Simulation summary

Q: What does rMS-RPBEl give for a vanadium atom occupying a titanium lattice site (next to 3 C) in Ti<sub>4</sub>Ga<sub>2</sub>CN [P-3m1, trigonal] (1 out of 16)?
A: The mean density of states in a window of roughly ±0.4 eV centred on E<sub>F</sub> is 0.392 states/eV per atom.

Q: What does HSE06 give for Pd<sub>6</sub>Te<sub>5</sub>S [R32, rhombohedral]?
A: The computed bandgap is 0.00 eV.

Task: estimate the PBEsol+DMFT result for Co3Ni4Al7 [P4mm].
Answer: largest long-lived d-shell local moment in the paramagnetic state 0.231 μ_B and largest instantaneous d-shell magnetic moment 1.320 μ_B

Task: estimate the HISS result for Sc3Bi2Se [C2/m].
Answer: mean density of states in a window of roughly ±0.4 eV centred on E<sub>F</sub> 0.326 states/eV per atom